{"formula": "BaLa2ZnS5", "sg": "I4/mcm", "xc": "r2SCAN0", "theoretical maximum bandgap in the neighbourhood of the Fermi energy [eV]": 3.262, "theoretical energy separation between the highest filled and lowest empty states [eV]": 3.262}
{"formula": "Mg3CdZn4S8", "sg": "#8", "case": "neutral S_i, supercell of 32 atoms", "xc": "DFT-HSE06", "theoretical maximum bandgap in the neighbourhood of the Fermi energy [eV]": 2.800, "theoretical energy separation between the highest filled and lowest empty states [eV]": 2.800}
{"formula": "Cs4RuO4", "sg": "I4/m", "case": "S substituting for O, 1 in 16", "xc": "Hartree-Fock", "remark": "not the ground state", "theoretical maximum bandgap in the neighbourhood of the Fermi energy [eV]": 9.519, "theoretical energy separation between the highest filled and lowest empty states [eV]": 9.519}
{"formula": "La2NiGaO6", "sg": "#12", "case": "neutral Vac_O (site 1 of 2), supercell of 40 atoms", "xc": "HISS", "theoretical maximum bandgap in the neighbourhood of the Fermi energy [eV]": 1.243, "theoretical energy separation between the highest filled and lowest empty states [eV]": 0.083, "largest local magnetic moment (spin contribution) [μ_B]": 1.470}